GaN(0001) slab with a mixed top termination of 75% Ga–OH and 25% Ga–H2O, surface O atom (bonded to H and Ga; accepting an H bond from O; level with the surface's top heavy atom; one of 9 alike)
functional: HSE06 ΔSCF on r²SCAN+rVV10 geometries
remark: its lab check passed, but had no case like this; the slab has an unscreened polarization field; the surface is metastable, as it has a lower form
O 1s XPS binding energy on the vacuum scale with single-line experimental calibration: 536.26 eV